DFT (r2SCAN) gives the Ti-C pair (Ti on Co's site and interstitial C) in Co in Fm-3m (108-site supercell, 2.05 Å apart, sharing 4 host neighbours, C beside 5 Co) an atomic magnetic moment of titanium of 0.41 μ_B and an atomic magnetic moment of carbon of 0.09 μ_B.